DFT results

cubic O3Y2, F–N complex (F_O–N_O), charge +1, spin 1/2, about C1 symmetry, nucleus: O with 4 Y at 2.26 to 2.35 Å, 3.02 Å from the atom with the most spin by r²SCAN on HSE06 geometries → ¹⁷O quadrupolar coupling constant CQ 0.81 MHz, Voronoi atomic spin population ρ 0.038 electrons
monoclinic ZrO2 in P21/c, N on O's site next to Ti on Zr's site, charge 0, spin 1/2, on the O site with 3 Zr at a mean 2.09 Å, about C1 symmetry, nucleus: O with 3 Zr at 2.03 to 2.18 Å, 2.82 Å from the atom with the most spin by PBEsol on HSE06 geometries (remark: this charge is never the stable one; the sign means little, as η is near 1) → ¹⁷O quadrupolar coupling constant CQ -0.89 MHz
monoclinic HfO2 in P21/c, C on O's site next to interstitial Cu, charge 0, spin 1/2, on the O site with 4 Hf at a mean 2.20 Å, about C1 symmetry, nucleus: O with 3 Hf at 2.04 to 2.14 Å, 2.65 Å from the atom with the most spin by r²SCAN on HSE06 geometries → ¹⁷O quadrupolar coupling constant CQ 0.68 MHz, Voronoi atomic spin population ρ 0.033 electrons
corundum (Al2O3), Hf–vacancy complex (Hf_Al–v_Al), charge +2, spin 2, about C1 symmetry, nucleus: O with 3 Al at 1.84 to 2.01 Å, 3.07 Å from the atom with the most spin by r²SCAN on HSE06 geometries (remark: the ground state is unsure) → ¹⁷O quadrupolar coupling constant CQ -10.2 MHz, Voronoi atomic spin population ρ 0.656 electrons